## LaAg4 (I4/mmm)
r²SCAN results
formation energy: -0.19 eV/atom

## yttrium francisite (YCu3O2(SeO3)2Cl)
r²SCAN results
N_v at 300 K: 5.6e+19 cm⁻³
separation of the two highest valence bands in the VBM spin channel: 0.25 eV
absolute energy difference between the majority- and minority-spin VBMs: 0.18 eV

## ZnAl5 (P4/mmm)
r²SCAN results
rigidity modulus: 41.1 GPa
elastic modulus: 107 GPa
Poisson's ratio σ: 0.31
D_calc: 3.53 g/cm^3
bulk modulus (K): 92.4 GPa
universal anisotropy index A^U: 0.01

## UTaB4 (P6/mmm)
r²SCAN results
number of 6d electrons per uranium atom in filled states: 2.6
E_F-referenced center of mass of the occupied U 6d partial DOS: -4.12 eV
number of 5f electrons per uranium atom in filled states: 3.0
E_F-referenced center of mass of the occupied U 5f partial DOS: -1.21 eV
number of 5d electrons per tantalum atom in filled states: 3.8
E_F-referenced center of mass of the occupied Ta 5d partial DOS: -4.50 eV

## Ba2Zn(PO4)2 (C2/m)
r²SCAN results
number of 5p electrons per barium atom in filled states: 5.9
occupied Ba 5p band center relative to the valence band maximum: -10.33 eV
number of 3d electrons per zinc atom in filled states: 9.9
occupied Zn 3d band center relative to the valence band maximum: -4.88 eV
number of 3p electrons per phosphorus atom in filled states: 1.0
occupied P 3p band center relative to the valence band maximum: -4.86 eV

## ScTi2NbN4 (P2/m)
r²SCAN results
CIELAB lightness L*: 88
a* (CIELAB colour): -6
color parameter b*: 46
C*_ab: 47

## C10H20MgO12 (P-1)
r2SCAN+rVV10 shifted to the HSE06 gap results
refractive index in the long-wavelength limit: 1.64
high-frequency relative permittivity: 2.68
real part of the complex refractive index at 589 nm: 1.66
optical birefringence (λ → ∞): 0.226
optical birefringence at 589 nm: 0.250
Abbe number (ν_d): 32

## Sc2InGa2 (P4/mbm)
r²SCAN results
dip position in the reflection spectrum: 580 nm
dip reflectance: 48 %

## Ba3CoTa2O9 (P-3m1)
r2SCAN+U results
effective mass of electrons: 1.10 mₑ

## CrCo2Zn (P4/mmm)
r²SCAN results
unscreened Drude plasma frequency ħω_p: 4.34 eV
energy of the lowest plasmon mode: 13.68 eV
absorptance averaged over the solar spectrum in the opaque limit: 41 %
luminous transmittance of a 10 nm thick film: 14 %
average interband ε₂ between 800 and 2500 nm: 29

## Cs2CeInBr6 (Pmmn)
r2SCAN+U results
net magnetization: 0.10 μB per atom

## Mo2Mn3Si (R-3m)
r²SCAN results
average net Bader charge per Mo atom: 0.28 e
average net Bader charge per Mn atom: 0.02 e
average net Bader charge per Si atom: -0.64 e